Simulation summary

[r2SCAN+U] PdCrTaO6 [No. 102]: net magnetic moment = 0.00 μB per atom
[r2SCAN] TiMoAs [No. 189]: shear modulus = 91.9 GPa, Young's modulus = 238 GPa, Poisson ratio = 0.30, density = 7.82 g/cm³, hydrostatic bulk modulus = 195 GPa, universal anisotropy index = 0.12
[r2SCAN] Ni10GeB3 [Fm-3m]: interband ε2 (3 eV) = 16, interband ε2 (5 eV) = 8.8
[r2SCAN] Cu8Au [No. 139]: volume = 12.2 Å³ per atom
[r2SCAN+rVV10] BaZr4Te8 [No. 166]: formation energy = -1.19 eV per atom
[r2SCAN] Sc4RuCu2Al [No. 166]: shear modulus = 46.9 GPa, Young's modulus = 122 GPa, Poisson ratio = 0.30, density = 5.17 g/cm³, hydrostatic bulk modulus = 102 GPa, universal anisotropy index = 0.45
[r2SCAN+rVV10 shifted to the HSE06 gap] Rb3Ca2PbBr9 [No. 164]: onset of direct absorption at 1 per μm = 5.06 eV, calculated onset above band gap = 0.23 eV, onset of direct absorption at 10 per μm = 5.14 eV, direct absorption at 589 nm = 0.00 per μm, efficiency of an ideal solar cell 0.5 μm thick by direct absorption = 0.0 %
[r2SCAN] ErMoB3 [P21/m]: shear modulus = 166 GPa, Young's modulus = 395 GPa, Poisson ratio = 0.19, density = 8.69 g/cm³, hydrostatic bulk modulus = 209 GPa, universal anisotropy index = 0.20